Relaxed structures from a DFT study of an adatom of F on free-standing monolayer MoS2 (2H) under 2% biaxial tension

They can include metastable forms and reference structures, such as a clean host or a free molecule. Learned potentials proposed many of the starting structures, and made any amorphous part.

A slab (FMo36S72, charge +1), relaxed in HSE06:
109
Lattice="19.28 0 0 -9.64 16.697 0 0 0 19" pbc="T T F"
S 0.022 1.871 7.282
S 3.227 1.855 7.288
S 6.436 1.854 7.281
S 9.644 1.854 7.28
S 12.853 1.856 7.286
S 16.06 1.871 7.281
S -1.599 4.635 7.286
S 1.619 4.642 7.282
S 4.83 4.635 7.281
S 8.04 4.634 7.28
S 11.25 4.636 7.28
S 14.461 4.643 7.28
S -3.207 7.418 7.281
S 0.007 7.418 7.281
S 3.221 7.417 7.281
S 6.434 7.414 7.281
S 9.646 7.414 7.281
S 12.86 7.417 7.281
S -4.813 10.199 7.282
S -1.6 10.2 7.281
S 1.613 10.199 7.281
S 4.823 10.191 7.282
S 8.04 10.191 7.288
S 11.258 10.191 7.283
S -6.419 12.982 7.288
S -3.206 12.983 7.282
S 0.006 12.983 7.281
S 3.219 12.982 7.286
S 6.424 12.96 7.282
S 9.658 12.96 7.282
S -8.001 15.768 7.282
S -4.803 15.766 7.283
S -1.6 15.766 7.281
S 1.603 15.766 7.281
S 4.803 15.768 7.281
S 8.041 15.765 7.347
Mo 0.073 0.034 8.821
Mo 6.438 -0.001 8.811
Mo 9.643 -0.001 8.81
Mo 16.008 0.034 8.82
Mo -1.6 2.779 8.815
Mo 1.62 2.795 8.816
Mo 4.834 2.783 8.812
Mo 8.04 2.78 8.81
Mo 11.247 2.783 8.81
Mo 14.46 2.795 8.813
Mo -3.21 5.565 8.811
Mo 0.011 5.565 8.812
Mo 3.224 5.564 8.811
Mo 6.435 5.561 8.81
Mo 9.646 5.561 8.81
Mo 12.856 5.564 8.81
Mo -4.813 8.345 8.81
Mo -1.6 8.344 8.81
Mo 1.614 8.345 8.81
Mo 4.827 8.34 8.811
Mo 8.04 8.337 8.812
Mo 11.254 8.339 8.811
Mo -6.419 11.122 8.813
Mo -3.207 11.128 8.81
Mo 0.007 11.128 8.81
Mo 3.219 11.123 8.812
Mo 6.423 11.114 8.816
Mo 9.658 11.113 8.816
Mo 8.041 13.834 8.821
Mo -8.026 13.91 8.817
Mo -4.808 13.912 8.813
Mo -1.6 13.91 8.81
Mo 1.609 13.912 8.811
Mo 4.826 13.91 8.815
Mo -6.402 16.691 8.816
Mo 3.203 16.691 8.813
S 8.041 15.765 10.141
S 3.233 1.859 10.342
S 6.438 1.854 10.341
S 9.643 1.854 10.34
S 12.848 1.859 10.34
S 16.055 1.883 10.349
S -1.6 4.64 10.339
S 1.62 4.648 10.343
S 4.831 4.637 10.341
S 8.04 4.634 10.339
S 11.25 4.636 10.34
S 14.46 4.647 10.342
S -3.207 7.419 10.34
S 0.007 7.419 10.34
S 3.22 7.417 10.34
S 6.433 7.412 10.341
S 9.647 7.412 10.341
S 12.86 7.416 10.34
S -4.811 10.198 10.34
S -1.6 10.2 10.338
S 1.611 10.199 10.34
S 4.818 10.187 10.343
S 8.04 10.185 10.342
S 11.262 10.186 10.344
S -6.415 12.98 10.34
S -3.204 12.982 10.34
S 0.005 12.982 10.34
S 3.215 12.98 10.339
S -4.797 15.765 10.344
S -1.599 15.766 10.34
S 1.599 15.765 10.342
S 4.79 15.765 10.349
S 0.024 1.883 10.351
S 6.414 12.951 10.351
S 9.666 12.951 10.352
S -7.99 15.765 10.351
F 8.043 15.764 11.72

A slab (FMo36S72, net moment 1 μB), relaxed in HSE06:
109
Lattice="19.28 0 0 -9.64 16.697 0 0 0 19" pbc="T T F"
S 0 1.864 7.167
S 3.213 1.866 7.164
S 6.426 1.861 7.163
S 9.64 1.861 7.163
S 12.854 1.861 7.163
S 16.067 1.866 7.164
S -1.606 4.649 7.163
S 1.606 4.649 7.163
S 4.819 4.647 7.161
S 8.033 4.645 7.16
S 11.247 4.645 7.16
S 14.461 4.647 7.161
S -3.212 7.432 7.165
S 0 7.433 7.165
S 3.213 7.432 7.165
S 6.423 7.428 7.162
S 9.64 7.428 7.162
S 12.857 7.428 7.162
S -4.821 10.216 7.172
S -1.607 10.215 7.169
S 1.607 10.215 7.169
S 4.821 10.216 7.172
S 8.027 10.21 7.165
S 11.252 10.21 7.166
S -6.431 12.998 7.185
S -3.216 12.996 7.174
S 0 12.996 7.17
S 3.216 12.996 7.174
S 6.432 12.998 7.186
S 9.64 13.003 7.194
S -8.035 15.777 7.177
S -4.821 15.774 7.171
S -1.607 15.776 7.167
S 1.607 15.776 7.168
S 4.822 15.774 7.171
S 8.035 15.777 7.177
Mo 0 0.015 8.701
Mo 3.215 0.016 8.696
Mo 6.427 0.009 8.695
Mo 9.64 0.009 8.694
Mo 12.853 0.009 8.695
Mo 16.065 0.016 8.696
Mo -1.607 2.796 8.693
Mo 1.607 2.795 8.693
Mo 4.821 2.794 8.69
Mo 8.033 2.791 8.69
Mo 11.247 2.791 8.689
Mo 14.46 2.794 8.69
Mo -3.213 5.576 8.691
Mo 0 5.577 8.692
Mo 3.213 5.576 8.691
Mo 6.426 5.573 8.689
Mo 9.64 5.571 8.688
Mo 12.854 5.573 8.689
Mo -4.819 8.356 8.694
Mo -1.607 8.358 8.694
Mo 1.607 8.358 8.695
Mo 4.819 8.356 8.694
Mo 8.03 8.351 8.691
Mo 11.25 8.351 8.69
Mo -6.426 11.138 8.705
Mo -3.213 11.14 8.7
Mo 0 11.141 8.698
Mo 3.213 11.14 8.7
Mo 6.426 11.139 8.706
Mo 9.64 11.122 8.686
Mo -8.031 13.935 8.724
Mo -4.82 13.922 8.706
Mo -1.606 13.924 8.698
Mo 1.607 13.924 8.699
Mo 4.82 13.923 8.706
Mo 8.032 13.936 8.725
S 0 1.873 10.224
S 3.215 1.873 10.221
S 6.427 1.867 10.219
S 9.64 1.866 10.219
S 12.853 1.867 10.219
S 16.065 1.873 10.221
S 4.82 4.648 10.218
S 8.034 4.646 10.216
S 11.247 4.646 10.216
S 14.46 4.648 10.218
S -1.607 4.65 10.22
S 1.607 4.65 10.22
S -3.213 7.428 10.221
S 0 7.43 10.222
S 3.213 7.428 10.221
S 6.425 7.424 10.22
S 9.64 7.424 10.216
S 12.855 7.424 10.22
S -4.817 10.207 10.227
S -1.606 10.211 10.226
S 1.606 10.211 10.226
S 4.817 10.208 10.228
S 8.03 10.198 10.225
S 11.251 10.197 10.225
S -6.416 12.989 10.24
S -3.21 12.995 10.229
S 0 12.996 10.226
S 3.21 12.995 10.23
S 6.417 12.99 10.24
S 9.642 13.035 10.234
S -8.023 15.803 10.232
S -4.818 15.784 10.227
S -1.606 15.781 10.224
S 1.606 15.781 10.224
S 4.819 15.785 10.227
S 8.023 15.804 10.232
F 9.651 13.779 11.84

A slab (FMo36S72, net moment 1 μB), relaxed in HSE06:
109
Lattice="19.28 0 0 -9.64 16.697 0 0 0 19" pbc="T T F"
S 0.017 1.886 7.329
S 3.235 1.852 7.328
S 6.434 1.855 7.319
S 9.634 1.855 7.319
S 12.833 1.852 7.328
S 16.05 1.886 7.329
S 1.616 4.645 7.325
S 4.826 4.641 7.321
S 8.034 4.641 7.32
S 11.242 4.641 7.321
S 14.452 4.645 7.325
S -1.606 4.651 7.325
S -3.214 7.422 7.321
S 0.002 7.422 7.321
S 3.216 7.422 7.321
S 6.429 7.422 7.32
S 9.639 7.422 7.32
S 12.852 7.422 7.321
S -4.817 10.198 7.319
S -1.606 10.198 7.319
S 1.604 10.198 7.319
S 4.816 10.198 7.32
S 8.034 10.203 7.328
S 11.252 10.198 7.32
S -6.415 12.977 7.326
S -3.207 12.975 7.317
S -0.005 12.975 7.317
S 3.203 12.977 7.326
S 6.415 12.973 7.318
S 9.652 12.973 7.318
S -7.953 15.755 7.3
S -4.783 15.757 7.313
S -1.606 15.759 7.315
S 1.571 15.757 7.313
S 4.74 15.755 7.3
S 8.034 15.82 7.444
Mo 4.834 2.786 8.849
Mo 8.034 2.784 8.847
Mo 11.234 2.786 8.849
Mo 3.221 5.571 8.85
Mo 6.429 5.568 8.848
Mo 9.638 5.568 8.848
Mo 12.846 5.571 8.85
Mo -4.82 8.348 8.849
Mo -1.606 8.348 8.849
Mo 1.607 8.348 8.849
Mo 4.822 8.348 8.85
Mo 11.246 8.348 8.85
Mo -6.419 11.121 8.85
Mo -3.211 11.124 8.848
Mo -0.002 11.124 8.848
Mo 3.207 11.121 8.85
Mo -4.801 13.907 8.848
Mo -1.606 13.904 8.847
Mo 1.589 13.907 8.848
Mo -3.197 16.69 8.847
Mo -0.015 16.69 8.847
Mo 0.179 0.033 8.86
Mo 15.889 0.032 8.86
Mo -1.606 2.813 8.857
Mo 1.628 2.796 8.855
Mo 14.439 2.796 8.855
Mo -3.215 5.574 8.852
Mo 0.002 5.574 8.852
Mo 8.034 8.346 8.85
Mo 6.414 11.126 8.852
Mo 9.654 11.126 8.852
Mo 8.034 13.84 8.851
Mo -8.017 13.911 8.852
Mo 4.805 13.911 8.852
Mo -6.369 16.678 8.851
Mo 3.156 16.677 8.851
S 8.034 15.833 10.108
S 0.022 1.895 10.385
S 3.241 1.852 10.375
S 6.436 1.854 10.376
S 9.632 1.854 10.376
S 12.827 1.852 10.374
S 16.046 1.895 10.385
S 1.618 4.65 10.379
S 4.827 4.641 10.377
S 8.034 4.639 10.376
S 11.241 4.641 10.377
S 14.45 4.65 10.379
S -1.606 4.656 10.382
S -3.214 7.425 10.379
S 0.002 7.425 10.379
S 3.216 7.423 10.378
S 6.428 7.42 10.378
S 9.639 7.42 10.378
S 12.852 7.422 10.378
S -4.815 10.198 10.379
S -1.606 10.199 10.377
S 1.603 10.198 10.379
S 4.813 10.196 10.381
S 8.034 10.199 10.376
S 11.255 10.196 10.381
S -6.412 12.976 10.374
S -3.206 12.975 10.378
S -0.007 12.975 10.378
S 3.2 12.976 10.374
S 6.413 12.971 10.385
S 9.655 12.971 10.385
S -7.939 15.752 10.405
S -4.778 15.756 10.383
S -1.606 15.759 10.378
S 1.566 15.756 10.383
S 4.727 15.752 10.405
F 8.034 15.798 11.7

A slab (FMo36S72, charge -1), relaxed in HSE06:
109
Lattice="19.28 0 0 -9.64 16.697 0 0 0 19" pbc="T T F"
S 3.198 1.864 7.144
S 6.416 1.858 7.148
S 12.849 1.858 7.149
S 16.066 1.863 7.146
S 9.632 7.429 7.149
S 8.018 10.213 7.145
S 11.245 10.213 7.145
S 9.632 13.002 7.143
S -8.051 15.769 7.142
S -4.829 15.766 7.144
S 4.813 15.766 7.146
S 8.035 15.768 7.143
S -0.008 1.858 7.153
S 9.632 1.858 7.15
S -1.612 4.643 7.155
S 1.596 4.644 7.155
S 4.809 4.644 7.151
S 8.024 4.644 7.15
S 11.241 4.644 7.15
S 14.456 4.644 7.152
S -3.219 7.427 7.156
S -0.008 7.426 7.157
S 3.203 7.427 7.156
S 6.416 7.428 7.151
S 12.848 7.428 7.151
S -4.826 10.21 7.155
S -1.614 10.208 7.157
S 1.598 10.208 7.157
S 4.81 10.21 7.155
S -6.436 12.992 7.153
S -3.222 12.988 7.155
S -0.008 12.989 7.156
S 3.206 12.989 7.155
S 6.42 12.992 7.153
S -1.615 15.77 7.151
S 1.599 15.77 7.152
Mo 3.196 -0.001 8.659
Mo 6.415 0.002 8.674
Mo 9.632 0.003 8.678
Mo 12.849 0.002 8.675
Mo 16.069 -0.001 8.661
Mo 1.596 2.786 8.68
Mo 4.808 2.786 8.674
Mo 8.024 2.787 8.676
Mo 11.24 2.787 8.676
Mo 14.456 2.786 8.675
Mo 17.668 2.786 8.68
Mo -0.008 5.571 8.684
Mo 3.204 5.57 8.681
Mo 6.417 5.571 8.678
Mo 9.632 5.572 8.676
Mo 12.847 5.571 8.678
Mo 16.06 5.57 8.682
Mo -1.614 8.353 8.685
Mo 1.598 8.353 8.685
Mo 4.811 8.355 8.681
Mo 8.025 8.357 8.674
Mo 11.239 8.357 8.674
Mo 14.453 8.354 8.681
Mo -3.221 11.136 8.684
Mo -0.008 11.135 8.685
Mo 3.205 11.136 8.684
Mo 6.419 11.139 8.68
Mo 9.632 11.147 8.66
Mo 12.846 11.139 8.679
Mo -4.83 13.917 8.679
Mo -1.615 13.917 8.681
Mo 1.6 13.917 8.682
Mo 4.815 13.917 8.68
Mo 8.034 13.923 8.682
Mo 11.231 13.924 8.682
Mo 9.633 16.692 8.682
S 3.199 1.847 10.201
S 16.065 1.847 10.202
S -0.008 1.852 10.209
S 6.414 1.857 10.201
S 9.632 1.86 10.204
S 12.85 1.857 10.202
S -1.614 4.639 10.21
S 1.598 4.639 10.21
S 4.811 4.639 10.205
S 8.025 4.643 10.203
S 11.239 4.643 10.204
S 14.453 4.639 10.206
S -3.222 7.425 10.21
S -0.008 7.425 10.213
S 3.206 7.425 10.21
S 6.421 7.429 10.206
S 9.632 7.431 10.201
S 12.843 7.429 10.206
S -4.831 10.21 10.209
S -1.615 10.209 10.213
S 1.599 10.209 10.213
S 4.815 10.21 10.21
S 8.034 10.22 10.201
S 11.23 10.22 10.201
S -6.441 12.995 10.208
S -3.224 12.993 10.209
S -0.008 12.992 10.21
S 3.208 12.992 10.21
S 6.426 12.995 10.209
S 9.633 13.007 10.219
S -8.055 15.766 10.219
S -4.842 15.775 10.201
S -1.619 15.775 10.206
S 1.603 15.775 10.206
S 4.826 15.775 10.202
S 8.04 15.766 10.219
F 9.642 14.843 11.858

A slab (FMo36S72, charge +1), relaxed in rev-vdW-DF2:
109
Lattice="19.4005 0 0 -9.7003 16.8013 0 0 0 19" pbc="T T F"
S 0.012 1.886 7.243
S 3.24 1.871 7.247
S 6.47 1.869 7.24
S 9.698 1.869 7.24
S 12.927 1.871 7.247
S 16.155 1.886 7.242
S -1.617 4.668 7.247
S 1.623 4.674 7.243
S 4.854 4.668 7.24
S 8.084 4.667 7.24
S 11.313 4.668 7.24
S 14.545 4.674 7.242
S -3.234 7.468 7.242
S 0.001 7.468 7.242
S 3.235 7.467 7.241
S 6.468 7.464 7.241
S 9.699 7.464 7.241
S 12.933 7.467 7.241
S -4.85 10.267 7.242
S -1.617 10.268 7.242
S 1.617 10.267 7.242
S 4.847 10.259 7.243
S 8.084 10.26 7.248
S 11.32 10.259 7.243
S 6.457 13.048 7.243
S 9.71 13.048 7.244
S -6.466 13.067 7.248
S -3.233 13.068 7.242
S 0 13.068 7.242
S 3.233 13.067 7.248
S -8.061 15.869 7.243
S -4.841 15.869 7.243
S -1.617 15.869 7.241
S 1.608 15.869 7.243
S 4.828 15.869 7.243
S 8.084 15.868 7.296
Mo 0.063 0.036 8.801
Mo 3.25 -0.001 8.796
Mo 6.471 0.003 8.791
Mo 9.696 0.003 8.79
Mo 12.917 -0.001 8.795
Mo 16.104 0.037 8.801
Mo -1.617 2.801 8.796
Mo 1.624 2.815 8.795
Mo 4.857 2.804 8.791
Mo 8.084 2.802 8.789
Mo 11.31 2.804 8.791
Mo 14.543 2.815 8.795
Mo 0.004 5.603 8.792
Mo 3.239 5.603 8.79
Mo 6.468 5.6 8.789
Mo 9.699 5.6 8.789
Mo 12.929 5.603 8.79
Mo 16.163 5.603 8.792
Mo -4.851 8.4 8.79
Mo -1.617 8.4 8.79
Mo 1.618 8.4 8.79
Mo 4.851 8.395 8.791
Mo 8.084 8.393 8.792
Mo 11.316 8.395 8.791
Mo -3.234 11.201 8.79
Mo 0.001 11.201 8.79
Mo 3.233 11.197 8.793
Mo 6.458 11.187 8.796
Mo 9.709 11.187 8.796
Mo 12.934 11.197 8.793
Mo 8.084 13.929 8.802
Mo -8.083 14.001 8.797
Mo -4.846 14.003 8.793
Mo -1.617 14.002 8.79
Mo 1.613 14.003 8.792
Mo 4.85 14.001 8.797
S 8.083 15.869 10.133
S 3.247 1.875 10.341
S 6.472 1.87 10.34
S 9.696 1.87 10.339
S 12.921 1.875 10.341
S 16.15 1.898 10.35
S -1.617 4.673 10.34
S 1.624 4.68 10.342
S 4.855 4.67 10.34
S 8.084 4.667 10.338
S 11.312 4.67 10.339
S 14.543 4.68 10.342
S -3.234 7.469 10.339
S 0.001 7.47 10.339
S 3.234 7.467 10.339
S 6.467 7.462 10.34
S 9.7 7.462 10.34
S 12.933 7.467 10.339
S -4.848 10.266 10.34
S -1.617 10.268 10.338
S 1.615 10.266 10.34
S 4.843 10.255 10.343
S 8.084 10.253 10.342
S 11.325 10.254 10.343
S -6.462 13.065 10.341
S -3.231 13.067 10.34
S -0.002 13.067 10.34
S 3.228 13.065 10.34
S -4.835 15.868 10.343
S -1.616 15.869 10.339
S 1.602 15.868 10.342
S 4.815 15.868 10.35
S 0.017 1.898 10.35
S 6.448 13.037 10.351
S 9.719 13.038 10.351
S -8.048 15.868 10.351
F 8.084 15.87 11.76

A slab (FMo36S72, net moment 1 μB), relaxed in rev-vdW-DF2:
109
Lattice="19.4005 0 0 -9.7003 16.8013 0 0 0 19" pbc="T T F"
S 0 1.865 7.103
S 3.231 1.867 7.094
S 6.466 1.867 7.09
S 9.7 1.867 7.09
S 12.934 1.866 7.093
S 16.167 1.867 7.098
S -1.615 4.664 7.098
S 1.617 4.665 7.097
S 4.85 4.667 7.092
S 8.083 4.667 7.09
S 11.317 4.667 7.09
S 14.552 4.668 7.092
S -3.231 7.466 7.092
S 0.002 7.466 7.095
S 3.235 7.466 7.094
S 6.467 7.467 7.092
S 9.7 7.467 7.09
S 12.936 7.467 7.09
S -4.847 10.266 7.091
S -1.614 10.266 7.092
S 1.619 10.266 7.094
S 4.852 10.268 7.097
S 8.083 10.269 7.094
S 11.321 10.266 7.09
S -6.465 13.066 7.092
S -3.231 13.066 7.091
S 0.002 13.066 7.092
S 3.237 13.067 7.098
S 6.468 13.068 7.103
S 9.703 13.068 7.096
S -8.083 15.865 7.096
S -4.847 15.865 7.09
S -1.616 15.866 7.09
S 1.616 15.866 7.092
S 4.85 15.868 7.098
S 8.086 15.866 7.1
Mo 6.469 -0.001 8.637
Mo 9.699 -0.001 8.638
Mo 12.928 0 8.641
Mo 16.161 0.003 8.644
Mo -1.617 2.801 8.649
Mo 1.618 2.801 8.646
Mo 4.851 2.8 8.639
Mo 8.084 2.8 8.637
Mo 11.316 2.801 8.638
Mo 14.548 2.805 8.641
Mo -3.233 5.601 8.641
Mo 0.001 5.6 8.644
Mo 3.235 5.6 8.642
Mo 6.467 5.6 8.639
Mo 9.7 5.6 8.637
Mo 12.934 5.601 8.638
Mo -4.848 8.4 8.638
Mo -1.615 8.4 8.64
Mo 1.618 8.4 8.642
Mo 4.851 8.4 8.642
Mo 8.084 8.4 8.639
Mo 11.319 8.399 8.637
Mo -6.464 11.199 8.638
Mo -3.231 11.199 8.638
Mo 0.002 11.2 8.64
Mo 3.234 11.199 8.643
Mo 6.467 11.2 8.646
Mo 9.706 11.197 8.639
Mo -8.078 13.998 8.642
Mo -4.847 13.999 8.638
Mo -1.615 14 8.638
Mo 1.616 14 8.641
Mo 4.85 14.001 8.649
Mo -6.46 16.798 8.639
Mo 8.092 13.996 8.655
Mo -9.692 16.797 8.655
S 0.003 1.874 10.198
S 3.238 1.864 10.189
S 6.468 1.866 10.185
S 9.699 1.867 10.185
S 12.929 1.869 10.187
S 16.161 1.879 10.194
S -1.617 4.671 10.192
S 1.619 4.669 10.191
S 4.853 4.666 10.187
S 8.085 4.666 10.185
S 11.316 4.668 10.185
S 14.548 4.672 10.188
S -3.233 7.468 10.187
S 0.001 7.468 10.19
S 3.235 7.466 10.189
S 6.469 7.466 10.187
S 9.702 7.466 10.185
S 12.934 7.467 10.185
S -4.847 10.266 10.186
S -1.616 10.267 10.187
S 1.617 10.266 10.19
S 4.85 10.264 10.191
S 8.088 10.265 10.189
S 11.322 10.263 10.186
S -6.462 13.065 10.188
S -3.231 13.066 10.186
S -0.001 13.067 10.187
S 3.23 13.066 10.192
S 6.462 13.061 10.198
S 9.713 13.052 10.192
S 8.116 15.849 10.164
S -8.064 15.865 10.192
S -4.844 15.865 10.186
S -1.616 15.867 10.185
S 1.611 15.868 10.188
S 4.836 15.867 10.194
F 8.653 15.537 11.91

A slab (FMo36S72, charge -1), relaxed in rev-vdW-DF2:
109
Lattice="19.4005 0 0 -9.7003 16.8013 0 0 0 19" pbc="T T F"
S 0 1.867 7.126
S 3.226 1.871 7.119
S 6.464 1.865 7.123
S 9.7 1.865 7.125
S 12.937 1.865 7.124
S 16.174 1.871 7.12
S -1.614 4.669 7.131
S 1.614 4.669 7.131
S 4.846 4.669 7.127
S 8.081 4.668 7.125
S 11.319 4.668 7.125
S 14.554 4.669 7.127
S -3.231 7.469 7.131
S 0 7.469 7.134
S 3.231 7.469 7.132
S 6.463 7.47 7.126
S 9.7 7.471 7.123
S 12.937 7.469 7.126
S -4.847 10.269 7.129
S -1.615 10.267 7.133
S 1.615 10.267 7.133
S 4.847 10.269 7.13
S 8.076 10.272 7.119
S 11.324 10.272 7.119
S -6.467 13.068 7.125
S -3.233 13.065 7.129
S 0 13.065 7.131
S 3.233 13.065 7.13
S 6.467 13.068 7.126
S 9.7 13.077 7.115
S -8.092 15.864 7.115
S -4.85 15.86 7.119
S -1.617 15.864 7.126
S 1.617 15.864 7.126
S 4.85 15.86 7.119
S 8.091 15.864 7.115
Mo -1.614 2.799 8.674
Mo 1.614 2.799 8.674
Mo 4.846 2.799 8.669
Mo 8.082 2.799 8.67
Mo 11.319 2.799 8.67
Mo 14.555 2.799 8.669
Mo -3.231 5.601 8.677
Mo 0 5.602 8.679
Mo 3.231 5.601 8.677
Mo 6.464 5.602 8.673
Mo 9.7 5.603 8.67
Mo 12.936 5.602 8.673
Mo -4.849 8.402 8.676
Mo -1.616 8.401 8.681
Mo 1.616 8.401 8.681
Mo 4.849 8.403 8.677
Mo 8.082 8.405 8.668
Mo 11.318 8.405 8.668
Mo -6.466 11.204 8.673
Mo -3.232 11.2 8.678
Mo 0 11.2 8.68
Mo 3.232 11.2 8.679
Mo 6.466 11.204 8.673
Mo 9.7 11.211 8.653
Mo -4.852 13.999 8.673
Mo -1.617 13.999 8.676
Mo 1.617 13.999 8.676
Mo 4.852 14 8.674
Mo 8.092 14.007 8.672
Mo 11.309 14.006 8.672
Mo -6.476 16.796 8.652
Mo -3.237 16.798 8.668
Mo 0 16.799 8.672
Mo 3.237 16.798 8.669
Mo 6.476 16.796 8.653
Mo 9.7 16.792 8.672
S 0 1.857 10.222
S 3.227 1.854 10.214
S 6.462 1.864 10.215
S 9.7 1.866 10.217
S 12.939 1.864 10.215
S 16.174 1.854 10.215
S -1.616 4.664 10.224
S 1.616 4.663 10.224
S 4.849 4.663 10.22
S 8.083 4.667 10.217
S 11.317 4.667 10.217
S 14.552 4.663 10.22
S -3.235 7.467 10.225
S 0 7.467 10.228
S 3.234 7.467 10.225
S 6.469 7.471 10.22
S 9.7 7.473 10.215
S 12.931 7.471 10.22
S -4.853 10.27 10.223
S -1.617 10.268 10.228
S 1.617 10.268 10.228
S 4.853 10.27 10.224
S 8.091 10.28 10.214
S 11.309 10.28 10.214
S -6.475 13.073 10.22
S -3.237 13.069 10.223
S 0 13.069 10.225
S 3.237 13.069 10.224
S 6.475 13.073 10.221
S 9.7 13.088 10.23
S -8.102 15.858 10.232
S -4.865 15.868 10.214
S -1.621 15.868 10.219
S 1.621 15.868 10.22
S 4.865 15.869 10.214
S 8.102 15.858 10.232
F 9.698 14.945 11.885
